Calculated properties

When an O atom (bonded to C) of intact adsorbed tricarbonyl(2,3-dimethylbutadiene)ruthenium on hydroxylated monoclinic HfO2(-111), with 2.3 terminal OH and 2.3 bridging OH per nm² (coverage 0.76 per nm²) is calculated with r²SCAN+rVV10, the length of the O–C bond is 1.14 Å and the vertical offset Δz from the highest non-H atom of the pre-adsorption surface is 4.5 Å. When an O atom (bonded to C, and to Ti of the surface; accepting an H bond from O) of intact adsorbed hexafluoroacetylacetone (enol) on TiN(111), with a full layer of O in the places of the next N, and H on one O in three (coverage 1.08 per nm²) is calculated with r²SCAN+rVV10 (remark: an idealized termination; a bond of the surface opens), the length of the O–C bond is 1.39 Å, the adsorbate–substrate bond distance d(O–Ti) is 1.90 Å, the acceptor···H separation in the H bond accepted from O–H is 1.89 Å and the vertical offset Δz from the highest non-H atom of the pre-adsorption surface is 2.4 Å. We ran r²SCAN+rVV10 on an O atom (in C8H8O2Ru; bonded to C, and to Ru of the surface; one of 2 alike) of reacted tricarbonyl(1,3-cyclohexadiene)ruthenium (split into C8H8O2Ru (on Ru) and CO (on Ru)) on uncovered (0001) face of ruthenium (coverage 0.99 per nm²) (remark: other products may be lower) and found that its length of the O–C bond is 1.24 Å, its adsorbate–substrate bond distance d(O–Ru) is 2.22 Å and its vertical offset Δz from the highest non-H atom of the pre-adsorption surface is 2.2 Å. We ran r²SCAN+rVV10 on an O atom (in C4H8O; bonded to C, and to Si of the surface) of reacted butanal (turned into C5H11O (with CH3 from the slab, on Si)) on non-crystalline SiO$_2$ carrying 4.1 Si-CH$_3$ terminations per nm² of surface (coverage 0.69 per nm²) (remark: one small patch, and a learned potential made the glass; other products may be lower) and found that its length of the O–C bond is 1.45 Å, its adsorbate–substrate bond distance d(O–Si) is 1.62 Å and its vertical offset Δz from the highest non-H atom of the pre-adsorption surface is -0.8 Å. When an O atom (in C3H6O2; bonded to C, and to Si of the surface) of reacted EtCOOH (inserted into a surface Si-Si bond) on Si(100)-(2×1), with one Cl on each dimer atom (coverage 0.85 per nm²) is calculated with r²SCAN+rVV10 (remark: other products may be lower), the length of the O–C bond is 1.43 Å, the adsorbate–substrate bond distance d(O–Si) is 1.65 Å and the vertical offset Δz from the highest non-H atom of the pre-adsorption surface is -1.1 Å. When an O atom (in C5CrO5; bonded to C; one of 4 alike) of reacted Cr(CO)6 (split into C5CrO5 (on Al and Ni) and CO (on Ni)) on bare NiAl(110) surface (coverage 1.08 per nm²) is calculated with r²SCAN+rVV10 (remark: other products may be lower), the length of the O–C bond is 1.15 Å and the vertical offset Δz from the highest non-H atom of the pre-adsorption surface is 2.9 Å. When an O atom (in CO; bonded to C, and to 2 W of the surface) of reacted W(CO)6 (split into C5O5W (on W) and CO (on W)) on bare W(110) (coverage 0.88 per nm²) is calculated with r²SCAN+rVV10 (remark: other products may be lower), the length of the O–C bond is 1.26 Å, the shortest adsorbate–surface O–W distance is 2.34 Å, the longest O–W bond length to the surface is 2.43 Å and the vertical offset Δz from the highest non-H atom of the pre-adsorption surface is 2.0 Å. We ran r²SCAN+rVV10 on an O atom (bonded to C, and to Ti of the surface) of intact adsorbed CoCp(CO)2 on bare C54-TiSi2(001) (coverage 0.64 per nm²) (remark: the thin slab distorts; the surface is metastable, as it has a lower form; at best metastable, as a reacted form is lower; a bond of the surface opens) and found that its length of the O–C bond is 1.25 Å, its adsorbate–substrate bond distance d(O–Ti) is 2.04 Å and its vertical offset Δz from the highest non-H atom of the pre-adsorption surface is 2.1 Å. When an O atom (bonded to C, and to Si and Co of the surface) of intact adsorbed HCHO on (111)-oriented CoSi$_2$ with a bare surface ending in the atomic planes Si, Co, Si (coverage 0.91 per nm²) is calculated with r²SCAN+rVV10, the length of the O–C bond is 1.46 Å, the adsorbate–substrate bond distance d(O–Si) is 1.74 Å, the adsorbate–substrate bond distance d(O–Co) is 2.02 Å and the vertical offset Δz from the highest non-H atom of the pre-adsorption surface is 1.1 Å. When a defect pair of titanium substituting for silicon and the oxygen interstitial in 4H-silicon carbide (space group P6$_3$mc) (4H polytype, charge 0, Cs symmetry) is calculated with HSE06 at r²SCAN's lattice (remark: the structure may be metastable in r2SCAN), the O–C bond length at the defect is 1.391 Å. We ran r²SCAN+rVV10 on an O atom (in C5O5W; bonded to C, and to 2 Mo of the surface) of the adsorbed product of the step W(CO)6 → W(CO)5* + CO* on uncovered (110) face of molybdenum (coverage 0.89 per nm²) (remark: the product may have lower forms) and found that its length of the O–C bond is 1.36 Å, its shortest adsorbate–surface O–Mo distance is 2.12 Å, its longest O–Mo bond length to the surface is 2.28 Å and its vertical offset Δz from the highest non-H atom of the pre-adsorption surface is 1.8 Å. We ran r²SCAN+rVV10 on an O atom (in C6O6W; bonded to C; 4.3 Å above the adsorbate-free surface's top heavy atom; one of 4 alike) of reacted W(CO)6 (turned into C6H2NO6W (with NH2 from the slab, on Si)) on β-Si3N4(0001) with 6.0 NH2 and 6.0 NH per nm² (coverage 0.67 per nm²) (remark: other products may be lower) and found that its length of the O–C bond is 1.15 Å. We ran r²SCAN+rVV10 on an O atom (bonded to C, and to Ta of the surface) of intact adsorbed HCOOH on bare, distorted (100) surface of cubic TaN (coverage 0.65 per nm²) (remark: the thin slab distorts; the surface is metastable, as it has a lower form; at best metastable, as a reacted form is lower) and found that its length of the O–C bond is 1.33 Å, its adsorbate–substrate bond distance d(O–Ta) is 2.09 Å and its vertical offset Δz from the highest non-H atom of the pre-adsorption surface is 1.5 Å. We ran r²SCAN+rVV10 on an O atom (bonded to C, and to Al of the surface; accepting an H bond from O) of intact adsorbed hexafluoroacetylacetone (enol) on pristine α-Al$_2$O$_3$(0001) (coverage 0.73 per nm²) (remark: at best metastable, as a reacted form is lower; a bond of the surface opens) and found that its length of the O–C bond is 1.39 Å, its adsorbate–substrate bond distance d(O–Al) is 1.81 Å, its acceptor···H separation in the H bond accepted from O–H is 1.69 Å and its vertical offset Δz from the highest non-H atom of the pre-adsorption surface is 2.2 Å. We ran r²SCAN+rVV10 on an O atom (in C5O5W; bonded to C, and to Rh of the surface) of the adsorbed product of the step W(CO)5* → W(CO)4* + CO* (earlier: W(CO)6 dissociates at its bond to CO) on uncovered (111) face of rhodium (coverage 1.01 per nm²) (remark: the product may have lower forms) and found that its length of the O–C bond is 1.20 Å, its adsorbate–substrate bond distance d(O–Rh) is 2.40 Å and its vertical offset Δz from the highest non-H atom of the pre-adsorption surface is 2.3 Å. When an O atom (bonded to C) of intact adsorbed CO on amorphous InGaZnO4 with 6.9 OH per nm² (coverage 0.86 per nm²) is calculated with r²SCAN+rVV10 (remark: one small patch, and a learned potential made the glass; the surface is metastable, as it has a lower form; at best metastable, as a reacted form is lower; a bond of the surface opens), the length of the O–C bond is 1.20 Å and the vertical offset Δz from the highest non-H atom of the pre-adsorption surface is -0.4 Å.